With r²SCAN+D3(BJ), we obtain for neutral Vac_Cu in SrCuInSe3 (P21/m, No. 11) (24-atom supercell) (remark: doubtful) a total spin moment per cell of 0.333 μB and a largest local magnetic moment (spin contribution) of 0.051 μB.
Calculations on the (100) surface of Ag2InGaTe4 (I-42m) (9.4 Å film) with DFT-PBEsol yield an ionization potential of 4.7 eV.
With DFT-PBEsol, we obtain for MnAlB (010) (C2/m, No. 12) (7.3 Å thin film) an electronic density of states near the Fermi level (within about 0.2 eV) of 0.574 states/eV per atom, a spin polarization P close to the Fermi level of -23.69 % and a largest local magnetic moment (spin contribution) of 1.919 μB.
With PET-OMat-S (machine-learned potential), we obtain for NiCu (I41/amd, No. 141) an enthalpy of formation of 0.0 eV/atom.